First-principles data

Compound & Case & Theory & Remark & Result \\
\hline
interstitial H near the interface of HfO2 on GaN(0001) & 0.1 Å into the GaN from interface 2, the N face, (000-1), of GaN against HfO2, bonded to 1 N at charge +1, bonded to 2 Hf at charge -1 & HSE06 & one site in one model; this method missed its lab check & transition level above valence band of GaN (+1/-1) 2.91 eV; transition level below conduction band of GaN (+1/-1) 0.30 eV; transition level above valence band of amorphous HfO2 (+1/-1) 3.60 eV; transition level below conduction band of amorphous HfO2 (+1/-1) 1.95 eV \\
N-vacancy defect near the interface of pseudomorphically strained Al0.5Ga0.5N on GaN(0001) & d = 6.1 Å into Al0.5Ga0.5N from interface 1, (0001) Ga-face of GaN abutting Al0.5Ga0.5N, NN: 2 Al + 2 Ga & TASK & one site in one model; one charge is only metastable; the same calculation in HSE06 missed its lab check & transition level above valence band of GaN (+3/+1) -0.01 eV; transition level above valence band of GaN (+2/+1) -0.10 eV; transition level above valence band of GaN (0/-1) 3.22 eV \\
Al-vacancy defect near the interface of pseudomorphically strained Al0.25Ga0.75N on GaN(0001) & 1.6 Å deep on the Al0.25Ga0.75N side of interface 1 with Ga-polar (0001) GaN, 4 N neighbours & HSE06 & one site in one model; a metastable level; a broken-symmetry spin state; this method missed its lab check & transition level above valence band of GaN (+1/0) 0.73 eV; transition level below conduction band of GaN (+1/0) 2.48 eV; transition level above valence band of Al0.25Ga0.75N (+1/0) 0.93 eV; transition level below conduction band of Al0.25Ga0.75N (+1/0) 2.79 eV \\
V_Ga + 2 H near the Al2SiO5/GaN(0001) interface & interface 1 (Al2SiO5 on Ga-polar GaN(0001)), 3.5 Å into the GaN & TASK & one site in one model; a metastable level in HSE06; includes a wider rearrangement of the stack; an unsure charge correction; a broken-symmetry spin state; the same calculation in HSE06 missed its lab check & transition level above valence band of GaN (+2/+1) 0.63 eV \\
O interstitial near SiO2 on both polar faces of GaN & 5.1 Å into the GaN from interface 2, the N face, (000-1), of GaN against SiO2, bonded to 4 Ga at charge +2, bonded to 3 Ga at charge -2 & r²SCAN & one site in one model; includes a wider rearrangement of the stack; the defect moves or rebonds away from this site; the same calculation in HSE06 missed its lab check & transition level above valence band of GaN (+2/+1) 1.06 eV; transition level above valence band of GaN (+1/0) 1.06 eV \\
H interstitial near where Si3N4 meets the (1-100) face of GaN & 0.0 Å into GaN from interface 2, bonded to 1 N in charge state +1 and to 1 Si in charge state -1 & HISS & one site in one model; one charge is only metastable; the defect moves or rebonds away from this site; the H stays a proton, with its electrons on the stack's own atoms; its depth differs with its charge; the same calculation in HSE06 missed its lab check & transition level above valence band of GaN (+1/0) 4.47 eV \\
N vacancy decorated with 2 H atoms in the interfacial region of Al2O3 on GaN(0001) & interface 1 (Al2O3 on Ga-polar GaN(0001)), 4.1 Å into the GaN & HSE06 & one site in one model; one charge is only metastable; this method missed its lab check & transition level above valence band of GaN (+1/0) 3.28 eV \\